diamond cubic Si in Fd-3m, In on Si's site next to Pt on Si's site, charge -1 by r2SCAN (remark: such values missed their lab check; one k-point can split like atoms by about 0.3 eV; the frozen core may make Si's shifts 10 to 20% too large) → initial-state Si 2p binding-energy shift from the perfect crystal (one atom 3.9 Å from the defect's centre, the lower in value of 2 sorts there) -0.34 eV, initial-state Si 2p binding-energy shift from the perfect crystal (one atom 3.9 Å from the defect's centre, the higher in value of 2 sorts there) -0.18 eV, initial-state Si 2p binding-energy shift from the perfect crystal (one atom 4.0 Å from the defect's centre) -0.40 eV, initial-state Si 2p binding-energy shift from the perfect crystal (one atom 4.1 Å from the defect's centre, the lower in value of 2 sorts there) -0.42 eV, initial-state Si 2p binding-energy shift from the perfect crystal (mean over 2 atoms 4.1 Å from the defect's centre, the higher in value of 2 sorts there) -0.33 eV, initial-state Si 2p binding-energy shift from the perfect crystal (mean over 2 atoms 4.2 Å from the defect's centre) -0.33 eV